Simulation summary

Formula; Symmetry; experiment; Method; Bulk modulus [GPa]
Bi2 S1 Zr8; C2/m; -; r2SCAN; 105
Al4 Au1 Ir1 Sr2; Amm2; -; r2SCAN; 60
Ir2 Rh1 Sc3; P4/mmm; -; r2SCAN; 170
C1 Ca1 P1 Ru2; Cmcm; -; r2SCAN; 177
Ni9 Ti1 Zn2; P4/mmm; -; r2SCAN; 200
cubic dysprosium dihydride; -; -; r2SCAN; 89
Ba1 Pt1 Zn1; P-6m2; -; r2SCAN; 59
Pd6 Sb1 Sn1; P4/mmm; -; r2SCAN; 162
In1 La1 O6 Te1; P-31c; -; r2SCAN; 133
C1 Te4 Y5; I4; -; r²SCAN+rVV10; 63
Fe1 In2 O7 Sb1; Imma; -; r²SCAN+U; 189
Ti2CoPdCu2Al2; P-4m2; -; r2SCAN; 158
Mo1 Pd6 Zn1; P4/mmm; -; r2SCAN; 192
Al1 Fe1 O5 Ti1; Cmc21; -; r²SCAN+U; 201
Ag4 Zn1; I4/m; -; r2SCAN; 105
indium gallium zinc oxide; Cmcm; -; r2SCAN; 169
La1 Pd1 Zn1; P63/mmc; -; r2SCAN; 76
Cu7 Pd4 Pt1; P-3m1; -; r2SCAN; 179
In5 Pd1 Ti4; P4/mmm; -; r2SCAN; 97
As1 Na2 Rb1 S4; I-42m; -; r²SCAN+rVV10; 25
LaN2; C2/c; -; r2SCAN; 107
zinc chloride; I-42d; ZnCl2 (distorted CdI2 type): bulk modulus = 45 GPa (high-pressure form); r²SCAN+rVV10; 17
Hf3Zr6N; Cmc21; -; r2SCAN; 111
Dy3Ir3Ga8; Immm; -; r2SCAN; 112